Computed values

| Formula | Space group | Functional | Remark | Density of states within about 0.2 eV of the Fermi energy [states/eV per atom] |
|---|---|---|---|---|
| BaRh3Zn2 | P6/mmm | r2SCAN+SOC | doubtful: the average over energy may be far from the value at the Fermi level itself, and can even change the other way | 0.943 |